Computed values

We ran Boltzmann equation in r²SCAN on La2GaAlO6 (space group R-3) (temperature: 300) and found that its mean lattice thermal conductivity in r2SCAN at 300 K is 4.7 W/(m K), its lattice thermal conductivity in its worst direction at 300 K by the Boltzmann equation in r2SCAN is 4.36 W/(m K), its ratio of the best direction's lattice thermal conductivity to the worst's at 300 K by the Boltzmann equation in r2SCAN is 1.27, its mean width of the phonons, as a share of their frequency, at 300 K by the Boltzmann equation in r2SCAN is 2.70 % and its share of the lattice thermal conductivity that is tunnelling between modes at 300 K by the Boltzmann equation in r2SCAN is 11.02 %.
When bismuth indate (BiInO₃) (space group R3c) is calculated with HSE06, the theoretical least direct gap is 4.41 eV.
When CuTaSi (space group I4/mmm) is calculated with r2SCAN, the theoretical band gap is 0.0 eV.
When IrOsHfSc (space group F4̄3m) is calculated with r2SCAN, the density is 14.95 g/cm³, the energy above competing phases is 37 meV/atom, the cohesive energy is 7.32 eV/atom and the states at Fermi level is 0.13 per eV per atom.
When Cu₂CeCaO₄ (space group C2/m) (temperature: 300, grain: 50) is calculated with Boltzmann equation in the hybrid HSE06, the mean lattice thermal conductivity at 300 K by the Boltzmann equation in HSE06 is 12.45 W/(m K), the lattice thermal conductivity in its worst direction at 300 K by the Boltzmann equation in HSE06 is 8.26 W/(m K), the ratio of the best direction's lattice thermal conductivity to the worst's at 300 K by the Boltzmann equation in HSE06 is 2.22, the mean width of the phonons, as a share of their frequency, at 300 K by the Boltzmann equation in HSE06 is 2.13 %, the share of the lattice thermal conductivity that is tunnelling between modes at 300 K by the Boltzmann equation in HSE06 is 1.59 % and the mean lattice thermal conductivity in HSE06 at 300 K in grains of 50 nm is 5.1 W/(m K).
When Al₂Mg₂Ac (space group I4/mmm) is calculated with PBEsol, the bulk modulus is 53 GPa.
We ran r²SCAN+rVV10 on Sr3NdGe4O12 (space group Ia-3) (remark: 4f moments left out) and found that its largest atomic moment is 0.19 μB, its magnetisation is 0.00 T and its lead of parallel spins over the best other order is -32 meV per magnetic atom.
We ran DD-r²SCANH on Na2S3 (space group Pnma) and found that its theoretical band gap is 2.8 eV.